{"compound": "Ti3CN2", "space_group": "Cmcm", "system": "(010) surface, 12.7 Å film", "method": "HISS", "calculated bandgap energy [eV]": 0.00}